At the LDA on r2SCAN+rVV10 geometries level, a free-standing (101) slab of tetragonal (P42/nmc) Hf₀.₅Zr₀.₅O₂ with 6 cation layers (indexed on a 3.6 × 3.6 × 5.2 Å cell, Hf and Zr in alternate planes, with 2 H2O taken up on each face, doped with 1 Ge for Hf per 45 Å² cell, dopants in the outermost cation layer at the face with the higher vacuum level before doping) (remark: the same calculation in r2SCAN+rVV10 missed its lab check) shows a segregation energy from the film's middle (negative if favorable) of -0.157 eV per Ge.
According to PBE0-D3(BJ)//ωB97X-D3(BJ), H + Al(C₂H₅)₃ → H₂ + Al(CH₃CH)(C₂H₅)₂ (abstraction, gas phase) has a reaction enthalpy at 298 K of -42.5 kJ/mol.
At the r²SCAN level, a freestanding 4.06 nm thick membrane with (110) surface orientation, made of cubic AlSc [Pm3̄m] (17 atomic layers, 300 K, current along [1-10]) (remark: not checked against measurements) shows a ballistic conductance per width of 18.8 G₀/nm, a ballistic conductance per cross-sectional area of 0.360 ×10¹⁵ S/m², a ratio to the bulk's ballistic conductance per area of 0.931 and a ratio to the bulk's conductivity (at the same constant relaxation time) of 0.792.
According to HSE, N substituting for O near the interface of Al₂O₃ on Al₀.₂₅Ga₀.₇₅N(0001) (2.9 Å into the amorphous Al2O3 from interface 2, the N face, (000-1), of Al0.25Ga0.75N against Al2O3, at a site bonded to 3 Al) (remark: one site in one model; a metastable level; not converged with the cell's size; its depth differs with its charge; this method missed its lab check; includes rebonding) has a vertical level above valence band of Al0.25Ga0.75N (charge +2 to +1) of 3.46 eV, a relaxation energy after the vertical transition (charge +2 to +1) of 1.69 eV, a vertical level above valence band of Al0.25Ga0.75N (charge +1 to +2) of -0.15 eV, a relaxation energy after the vertical transition (charge +1 to +2) of 1.92 eV and a mass-weighted displacement ΔQ between the charge states (+2/+1) of 7.6 amu^½ Å.